DFT results

At the HSE06 level, Mg₃Sc₄Al (P4/mmm, #123) shows a bulk modulus K of 58 GPa.
At the WC level, CdSiF₆ (R3̄, #148) shows a Voigt–Reuss–Hill shear modulus of 19.03 GPa, a Young's modulus (Voigt–Reuss–Hill average) of 45.67 GPa, an elastic stiffness constant C11 of 53.41 GPa, an elastic stiffness constant C12 of 0.76 GPa and an elastic stiffness constant C13 of 15.64 GPa.
According to LDA, RuNi₂Al₃ (P3̄m1, #164) (ε_biax = +1.5% in the (112̄0) plane) has a density of states N(E) averaged over approximately EF ± 0.2 eV of 0.513 states/eV per atom.
According to r2SCAN, GeSi7C2 (R3m) (-1% biaxial strain in the (11-20) plane) has a density of states N(E) averaged over approximately EF ± 0.2 eV of 0.066 states/eV per atom, an E_strained − E_unstrained of 2.882 meV/atom and an average of the two in-plane principal stresses (tension taken as positive) of -2.791 GPa.
According to PET-OMat-S+D3(BJ) (machine-learned potential), BaScAuTe₃ (Cmcm, #63) has an enthalpy of formation of -1.1 eV/atom.
At the HSE06 level, ZrSn (Cmcm) shows a theoretical band gap Eg of 0.0 eV.
At the r2SCAN level, Zr₂ScN (P6₃/mmc, #194) shows a crystallographic density Dx of 5.426 g/cm^3, a mean nearest-neighbour (NN) spacing of 2.535 Å, an a of 3.282 Å, a unit cell dimension c of 15.84 Å and an average Sc-site bond length (12 nearest neighbors) of 3.283 Å.
At the MACE-MPA-0 (machine-learned potential) level, BeZn₄S₃Se₂ (R3m, #160) shows an enthalpy of formation of -0.8 eV/atom.
According to optB88-vdW, HgAsSb (P4/nmm, #129) has a density of states N(E) averaged over approximately EF ± 0.2 eV of 0.379 states/eV per atom.
At the PBEsol level, Rh₇Co (Fm3̄m, #225) (remark: not the ground state; without LO-TO splitting) shows a highest-frequency Γ mode without LO–TO splitting of 264 1/cm.
According to HSE06, Ag2InAsSe4 (I-4) has a theoretical direct gap Eg,dir of 1.793 eV.
At the HSE06 level, B20 CoSi (uniaxially strained by +1% along [111]) shows a volume of 10 Å^3/atom.
According to r2SCAN+rVV10, W2CrSe4Te2 (P3m1) (+1.5% biaxial strain in the (0001) plane, other dimensions held) has a theoretical band gap Eg of 0.6 eV.
At the PET-OMAD-S (machine-learned potential) level, CaIn₂SrCl₆ (R3, #146) shows a volume of 31 Å^3/atom.
At the PET-OMat-S (machine-learned potential) level, Cd₃Zn₃S₂Te₄ (P3m1, #156) shows a bulk modulus K of 42 GPa.
According to PET-OMat-S (machine-learned potential), Al₆W₅Ru (Immm, #71) has a wavenumber of the lowest-lying optical phonon at the Brillouin zone centre (negative if imaginary) of 72.12 1/cm.